PBEsol gives Hf3ZrRu4Sb4 (space group P-43m, #215) a polycrystalline longitudinal sound velocity of 4.649 km/s, an isotropic aggregate V_S of 2.235 km/s and a Debye temperature derived from elastic moduli of 273.8 K.
vdW-DF3-opt2 predicts that CaPt2Sn (space group P4/mmm) has an atomic volume of 19.0 Å^3/atom.